DFT results

At the rMS-RPBEl level, Pd3TlH (Pm-3m, No. 221) (remark: doubtful: the average over energy may be far from the value at the Fermi level itself, and can even change the other way) shows a mean density of states in a window of roughly ±0.4 eV centred on E_F of 0.176 states/eV per atom.

At the DFT-r2SCAN level, MgHf2C (R3m, No. 160) shows a mean density of states in a window of roughly ±0.4 eV centred on E_F of 0.575 states/eV per atom.

According to DFT-PBEsol, Cl incorporated on the Se sublattice (Cl_Se) (8-fold site) in Pd3Se2 (Cmcm, No. 63) (1/12 substitution) has a mean density of states in a window of roughly ±0.4 eV centred on E_F of 0.575 states/eV per atom.

According to DFT-r2SCAN, Zr4NbNi5Sn5 (R3m, No. 160) has a mean density of states in a window of roughly ±0.4 eV centred on E_F of 0.301 states/eV per atom.

At the DFT-HSE06 level, a neutral Ru-on-Al antisite in Ti3Ru4Al (Pmmm) (32-atom cell) (remark: doubtful: the average over energy may be far from the value at the Fermi level itself, and can even change the other way) shows a mean density of states in a window of roughly ±0.4 eV centred on E_F of 0.278 states/eV per atom.

At the DFT (LDA) level, Ga incorporated on the Si sublattice (Ga_Si) (site 1 of 4) in ordered Sn0.1Si0.4Ge0.5 (R3m, No. 160) (1/16 substitution) shows a mean density of states in a window of roughly ±0.4 eV centred on E_F of 0.091 states/eV per atom.

According to DFT-PBEsol, NiBi2O6 (P4_2/mnm, No. 136) has a mean density of states in a window of roughly ±0.4 eV centred on E_F of 0.374 states/eV per atom and an electron spin polarization in an energy window around E_F of 22.54 %.

At the HSEsol level, Zr incorporated on the Ti sublattice (Zr_Ti) in B19 TiPt (Pmma, No. 51) (25% Zr doping) shows a mean density of states in a window of roughly ±0.4 eV centred on E_F of 0.596 states/eV per atom.

At the DFT-PBEsol level, ordered La7In0.5Al0.5 (P4/mmm, No. 123) shows a mean density of states in a window of roughly ±0.4 eV centred on E_F of 1.344 states/eV per atom.

At the DFT-r2SCAN level, Pb substituting for In (site 2 of 2) in In3BiTe4 (Pmmn) (1 in 12) shows a mean density of states in a window of roughly ±0.4 eV centred on E_F of 0.427 states/eV per atom.

At the DFT-r2SCAN level, a neutral Mg-on-Pt antisite defect (Mg_Pt) (next to 5 Mg and 4 Zr) in Mg3ZrPt2 (Pmc2_1, No. 26) (simulation box of 24 atoms) shows a mean density of states in a window of roughly ±0.4 eV centred on E_F of 0.491 states/eV per atom.

At the DFT-PBEsol level, Ga substituting for Al (site 4 of 4) in WMoCuAl9 (P312) (1 in 27) shows a mean density of states in a window of roughly ±0.4 eV centred on E_F of 0.482 states/eV per atom.

According to DFT-HSE06, the neutral La self-interstitial (La_i) in SrLa2Bi9 (P4/mmm, No. 123) (simulation box of 24 atoms) (remark: doubtful) has a mean density of states in a window of roughly ±0.4 eV centred on E_F of 0.390 states/eV per atom.

At the DFT-r2SCAN level, a neutral Au-on-Zn antisite defect (Au_Zn) in Pd2AuZn (P4/mmm, No. 123) (simulation box of 32 atoms) shows a mean density of states in a window of roughly ±0.4 eV centred on E_F of 0.259 states/eV per atom.

At the r2SCAN+rVV10 level, a neutral Fe-on-Mn antisite defect (Fe_Mn) in Ti2MnFe (Fm-3m, No. 225) (simulation box of 32 atoms) shows a mean density of states in a window of roughly ±0.4 eV centred on E_F of 0.643 states/eV per atom, an electron spin polarization in an energy window around E_F of -58.89 %, a net spin magnetic moment per cell of 3.969 μB and a maximum local spin moment of 0.902 μB.

At the MS-PBEl level, ordered Mo0.5W2.5Al4 (Cmmm, No. 65) shows a mean density of states in a window of roughly ±0.4 eV centred on E_F of 0.675 states/eV per atom.

At the DFT-PBEsol level, In8Al8S15I (Cm, No. 8) shows a mean density of states in a window of roughly ±0.4 eV centred on E_F of 0.056 states/eV per atom.

According to DFT-r2SCAN, the neutral In vacancy (V_In) (site 1 of 3) in Pd6CuIn5 (C2/m, No. 12) (simulation box of 24 atoms) has a mean density of states in a window of roughly ±0.4 eV centred on E_F of 0.365 states/eV per atom.

According to EV93, Hf substituting for Ti (site 4 of 5) in Ti5GeSi2 (Ama2) (1 in 20) has a mean density of states in a window of roughly ±0.4 eV centred on E_F of 0.678 states/eV per atom.

At the DFT-PBEsol level, Sr2Si2S3O3 (Fmmm, No. 69) shows a mean density of states in a window of roughly ±0.4 eV centred on E_F of 0.190 states/eV per atom.

According to DFT-r2SCAN, CrTi2ZrN4 (P4/mmm, No. 123) has a mean density of states in a window of roughly ±0.4 eV centred on E_F of 0.412 states/eV per atom, an electron spin polarization in an energy window around E_F of 3.25 % and a maximum local spin moment of 2.707 μB.

According to r2SCAN+SOC, Sc3Ru2Pt (P-3m1, No. 164) has a mean density of states in a window of roughly ±0.4 eV centred on E_F of 0.391 states/eV per atom.

According to GAM, the neutral Pt vacancy (V_Pt) (site 3 of 3) in La2Pt4AlSi3 (C222, No. 21) (simulation box of 30 atoms) has a mean density of states in a window of roughly ±0.4 eV centred on E_F of 0.621 states/eV per atom.

According to DFT-PBEsol, Ni substituting for Cu in Pd3Cu (Pm-3m) (1 in 8) (remark: doubtful) has a mean density of states in a window of roughly ±0.4 eV centred on E_F of 1.165 states/eV per atom.